scalar-relativistic r2SCAN predicts that the Nb–Bi pair (neutral atoms, isolated) (unrestricted formalism, lowest electronic state obtained) has a number of spin-up minus spin-down electrons with the atoms 1 Å apart of 0.00, a number of spin-up minus spin-down electrons with the atoms 1.1 Å apart of 0.00, a number of spin-up minus spin-down electrons with the atoms 1.2 Å apart of 0.00, a number of spin-up minus spin-down electrons with the atoms 1.3 Å apart of 2, a number of spin-up minus spin-down electrons with the atoms 1.4 Å apart of 2 and a number of spin-up minus spin-down electrons with the atoms 1.5 Å apart of 4. scalar-relativistic CCSD(T) predicts that the Cl–V pair (neutral atoms, isolated) (unrestricted formalism, lowest electronic state obtained) (remark: unlike r2SCAN's) has a number of spin-up minus spin-down electrons with the atoms 1.1 Å apart of 4, a number of spin-up minus spin-down electrons with the atoms 1.2 Å apart of 2, a number of spin-up minus spin-down electrons with the atoms 1.3 Å apart of 2 and a number of spin-up minus spin-down electrons with the atoms 1.4 Å apart of 2.